Compound, Space group, System, Theory, Result
trigonal BaTaRhO6, P312, -, DFT (PBEsol), theoretical band gap Eg 0.00 eV
Sc4BiSe3, Pmmm, +1.2% uniaxial strain along [010], DFT (PBEsol), volume per atom 21.5 Å3/atom
monoclinic AgInSn, C2/m, uniaxial strain ∥ [001]: +1%, PET-MAD-S 1.6 (machine-learned potential), volume per atom 24.7 Å3/atom
cubic perovskite BaNbO3, Pm-3m, (111) in-plane biaxial strain of +0.5%, PBEsol+DMFT, largest local d moment surviving at long times in the paramagnet 0.200 μ_B; max. instantaneous d moment 1.489 μ_B; quasi-particle mass in units of the bare band mass 1.246
hexagonal MgZrPd2, P6_3/mmc, -, optPBE-vdW, elastic stiffness coefficient c33 193.0 GPa; elastic stiffness coefficient c44 29.29 GPa; Poisson's ratio (Voigt–Reuss–Hill average) 0.359; longitudinal sound velocity vl (polycrystalline) 4.739 km s⁻¹; transverse wave speed cT in a polycrystalline solid 2.223 km s⁻¹; θD^el 282.7 K
tetragonal Ba2Sc2O5, P4/mmm, -, DFT-LDA, volume per atom 15.0 Å3/atom
orthorhombic Cs2K4I5Br, Amm2, +3.6% [001]/[010] shear strain, DFT (PBEsol), effective mass of electrons 0.35 mₑ
Ti4IrNi3, R-3m, -0.8% biaxial strain in the (0001) plane, HSE03, volume per atom 13.7 Å3/atom
rhombohedral Cu3O2, R-3m, -, DFT (PBEsol), volume per atom 12.3 Å3/atom
monoclinic Cu2CdSiSe2Te2, C2, uniaxial strain ∥ [001]: -1%, HSE06 hybrid DFT, theoretical band gap Eg 1.39 eV
orthorhombic PbAg2GeO4, I222, under 4 GPa pressure, DFT (PBEsol), volume per atom 14.0 Å3/atom
monoclinic CsAsH, C2/m, -, PBEsol+D3(BJ), theoretical smallest direct gap 0.649 eV